DFT results

Within HSE06, tetragonal BaEu4Cd in P4/mmm (remark: doubtful: it relaxed to a cell whose proportions differ from the given one's by over 8%) is found to have a formation energy of -0.1 eV/atom.
orthorhombic Be2SnZn2Te5 in Imm2 was studied in r2SCAN, where its formation energy equals -0.4 eV/atom.
trigonal Ti6N2O in P-31m was studied in rMS-RPBEl, where its formation energy equals -1.4 eV/atom.
orthorhombic MoIrSi in Imma was studied in HSE06, where its formation energy equals -0.4 eV/atom.
Within TM, orthorhombic Al4PAsSb2 in Amm2 is found to have a formation energy of -0.2 eV/atom.
Within mBEEF, LaPtPdIn in R3m (remark: doubtful: it includes the strain energy of another functional's geometry) is found to have a formation energy of -0.9 eV/atom.
Within PBEsol, tetragonal ordered Cs0.5Na0.5Cl in P4/nmm is found to have a formation energy of -1.9 eV/atom.
Within PBEsol, CaAgPO4 in I-4 is found to have a formation energy of -2.2 eV/atom.